First-principles data

LaMgIrZn2 (Imm2) by DFT-r2SCAN -> PDOS(E_F) of lanthanum 5d orbitals per eV per atom of La 0.62, PDOS(E_F) of lanthanum 4f orbitals per eV per atom of La 0.095, PDOS(E_F) of iridium 5d orbitals per eV per atom of Ir 0.33, PDOS(E_F) of zinc 3d orbitals per eV per atom of Zn 0.008
intermetallic Mo2Rh5Pt2 (C2/m) by DFT-r2SCAN -> PDOS(E_F) of molybdenum 4d orbitals per eV per atom of Mo 0.95, PDOS(E_F) of rhodium 4d orbitals per eV per atom of Rh 0.76, PDOS(E_F) of platinum 5d orbitals per eV per atom of Pt 0.63